{"compound": "Ti2NbSi2", "space_group": "P4/mbm", "method": "DFT-r2SCAN", "mean Ti Bader volume [Å³]": 10.5, "mean Nb Bader volume [Å³]": 17.9, "mean Si Bader volume [Å³]": 18.9}
{"compound": "RbBi(SCN)4", "space_group": "P21212", "method": "DFT-r2SCAN", "mean Rb Bader volume [Å³]": 29.5, "mean Bi Bader volume [Å³]": 20.1, "mean C Bader volume [Å³]": 10.8, "mean N Bader volume [Å³]": 18.7, "mean S Bader volume [Å³]": 30.0}
{"compound": "RbKMg2P2", "space_group": "P4mm", "method": "r²SCAN+rVV10", "mean Rb Bader volume [Å³]": 28.9, "mean K Bader volume [Å³]": 22.9, "mean Mg Bader volume [Å³]": 6.6, "mean P Bader volume [Å³]": 44.0}
{"compound": "Tl3CeSb2Te6", "space_group": "C2/m", "method": "r²SCAN+rVV10", "mean Tl Bader volume [Å³]": 32.0, "mean Ce Bader volume [Å³]": 23.2, "mean Sb Bader volume [Å³]": 25.7, "mean Te Bader volume [Å³]": 40.8}